Computed values

CdZnSe2 (P-4m2), Li on Cd's site / HSE06 hybrid DFT / (0/+) CTL above the VBM: 0.01 eV / (0/+) CTL below the CBM: 1.83 eV / (-/0) CTL above the VBM: 0.08 eV / (-/0) CTL below the CBM: 1.76 eV
Ba3Al(BO3)3 (R-3), Ba vacancy / DD-RSH-CAM / (2-/-) CTL above the VBM: 2.69 eV / (2-/-) CTL below the CBM: 5.57 eV
Ba4B2ON4(001) surface (Cmce), top layer Ba, then 2 N, from the bulk band edges / HSE06 hybrid DFT / electron affinity (EA): -0.04 eV
Zr4Co4Ge7(101) surface (I4/mmm), top layer half a plane of Zr2Ge2, then 2 Co / r2SCAN meta-GGA / mean in-plane tensile surface stress: 1.1 N/m